Computed values

Within GGA-PBE, a (010) film of WMoSi4 (about 8 Å thick ({001} on the underlying tetragonal axes), with As for the outermost Si) is found to have a theoretical band gap of 0.0 eV.

ilmenite-type KSbO3 was studied in DFT-LDA, where its heat of formation equals -1.7 eV/atom.

Within MACE-MPA-0 (machine-learned potential), a neutral vacant nickel site (next to 4 As and 8 Ni) in tetragonal Ni6InAs (P4/mmm, #123) (32-atom cell, from the pure elements) is found to have a defect formation enthalpy ΔHf of 0.4 eV.

A neutral vacant niobium site in sulvanite Cu3NbS4 (P-43m, #215) (32-atom cell, from the pure elements) was studied in GGA-PBE (remark: doubtful: it includes the strain energy of another functional's geometry), where its defect formation enthalpy ΔHf equals 5.5 eV.